First-principles data

At the r2SCAN level, Ga₂Te₅ [No. 87] (sheared by +3.6% between the [001] and [110] axes) shows a static dielectric constant of 21.6.